Q: What does ωB97M-V without VV10//ωB97X-D3(BJ) give for gaseous Ag(PH3) (name: (phosphine)silver) (remark: not checked against measurements)?
A: The mean static electronic polarizability ⟨α⟩ is 15.7 Å3.

Task: estimate the ωB97M-V without VV10//ωB97X-D3(BJ) result for gaseous GeMe2Et (name: ethyldimethylgermanium) (remark: not checked against measurements).
Answer: mean static electronic polarizability ⟨α⟩ 13.1 Å3

Q: What does ωB97M-V without VV10//ωB97X-D3(BJ) give for gaseous Ag(MeCp) (name: (methylcyclopentadienyl)silver) (remark: not checked against measurements)?
A: The mean static electronic polarizability ⟨α⟩ is 16.1 Å3.

Task: estimate the ωB97M-V without VV10//ωB97X-D3(BJ) result for gaseous SiH2(NCMe) (name: (acetonitrile)dihydridosilicon) (remark: not checked against measurements).
Answer: mean static electronic polarizability ⟨α⟩ 11.4 Å3

Task: estimate the ωB97M-V without VV10//ωB97X-D3(BJ) result for gaseous AlCl3(thf) (name: trichloro(tetrahydrofuran)aluminium) (remark: not checked against measurements).
Answer: mean static electronic polarizability ⟨α⟩ 16.7 Å3

Task: estimate the ωB97M-V without VV10//ωB97X-D3(BJ) result for gaseous SeF2 (name: selenium difluoride) (remark: not checked against measurements).
Answer: mean static electronic polarizability ⟨α⟩ 4.31 Å3

Task: estimate the ωB97M-V without VV10//ωB97X-D3(BJ) result for gaseous ZrF2Cl (name: chlorodifluorozirconium) (remark: not checked against measurements).
Answer: mean static electronic polarizability ⟨α⟩ 8.51 Å3

Q: What does ωB97M-V without VV10//ωB97X-D3(BJ) give for gaseous ZnH(hmds) (name: (bis(trimethylsilyl)amido)hydridozinc) (remark: not checked against measurements)?
A: The mean static electronic polarizability ⟨α⟩ is 22.9 Å3.

Q: What does ωB97M-V without VV10//ωB97X-D3(BJ) give for gaseous Li(OAc) (name: (acetato)lithium) (remark: not checked against measurements)?
A: The mean static electronic polarizability ⟨α⟩ is 5.72 Å3.

Q: What does ωB97M-V without VV10//ωB97X-D3(BJ) give for gaseous InMe(nPr) (name: methyl(propyl)indium) (remark: not checked against measurements)?
A: The mean static electronic polarizability ⟨α⟩ is 15.3 Å3.

Q: What does ωB97M-V without VV10//ωB97X-D3(BJ) give for gaseous WOBr2 (name: dibromooxotungsten) (remark: not checked against measurements; a ground state's spin is unsure)?
A: The mean static electronic polarizability ⟨α⟩ is 12.8 Å3.

Q: What does ωB97M-V without VV10//ωB97X-D3(BJ) give for gaseous WCl5(SH) (name: pentachloro(sulfanyl)tungsten) (remark: not checked against measurements)?
A: The mean static electronic polarizability ⟨α⟩ is 22.5 Å3.

Task: estimate the ωB97M-V without VV10//ωB97X-D3(BJ) result for gaseous PS (name: phosphorus monosulfide) (remark: not checked against measurements).
Answer: mean static electronic polarizability ⟨α⟩ 6.79 Å3

Task: estimate the ωB97M-V without VV10//ωB97X-D3(BJ) result for gaseous AlBr3(NCMe) (name: (acetonitrile)tribromoaluminium) (remark: not checked against measurements).
Answer: mean static electronic polarizability ⟨α⟩ 17.7 Å3

Q: What does ωB97M-V without VV10//ωB97X-D3(BJ) give for gaseous SiMeI2 (name: diiodo(methyl)silicon) (remark: not checked against measurements)?
A: The mean static electronic polarizability ⟨α⟩ is 17.2 Å3.

Task: estimate the ωB97M-V without VV10//ωB97X-D3(BJ) result for gaseous MgH(iPr) (name: hydrido(isopropyl)magnesium) (remark: not checked against measurements).
Answer: mean static electronic polarizability ⟨α⟩ 10.6 Å3

Q: What does ωB97M-V without VV10//ωB97X-D3(BJ) give for gaseous Rh(dmae) (name: (2-dimethylaminoethoxo)rhodium) (remark: not checked against measurements; a ground state's spin is unsure; spin-contaminated)?
A: The mean static electronic polarizability ⟨α⟩ is 14.6 Å3.

Q: What does ωB97M-V without VV10//ωB97X-D3(BJ) give for gaseous CoCl2(OH) (name: dichloro(hydroxo)cobalt) (remark: not checked against measurements)?
A: The mean static electronic polarizability ⟨α⟩ is 10.4 Å3.

Q: What does ωB97M-V without VV10//ωB97X-D3(BJ) give for gaseous Mn(allyl) (name: (allyl)manganese) (remark: not checked against measurements)?
A: The mean static electronic polarizability ⟨α⟩ is 13.0 Å3.

Task: estimate the ωB97M-V without VV10//ωB97X-D3(BJ) result for gaseous GaMe2(NEt2) (name: (diethylamido)dimethylgallium) (remark: not checked against measurements).
Answer: mean static electronic polarizability ⟨α⟩ 17.0 Å3

Task: estimate the ωB97M-V without VV10//ωB97X-D3(BJ) result for gaseous Hf(MeCp)2Me (name: methylbis(methylcyclopentadienyl)hafnium) (remark: not checked against measurements).
Answer: mean static electronic polarizability ⟨α⟩ 26.9 Å3

Q: What does ωB97M-V without VV10//ωB97X-D3(BJ) give for gaseous GeI3 (name: triiodogermyl radical) (remark: not checked against measurements)?
A: The mean static electronic polarizability ⟨α⟩ is 21.8 Å3.

Q: What does ωB97M-V without VV10//ωB97X-D3(BJ) give for gaseous GeCl3(NMe2) (name: trichloro(dimethylamino)germane) (remark: not checked against measurements)?
A: The mean static electronic polarizability ⟨α⟩ is 15.5 Å3.

Task: estimate the ωB97M-V without VV10//ωB97X-D3(BJ) result for gaseous MoO(NMe2) (name: (dimethylamido)oxomolybdenum) (remark: not checked against measurements).
Answer: mean static electronic polarizability ⟨α⟩ 13.2 Å3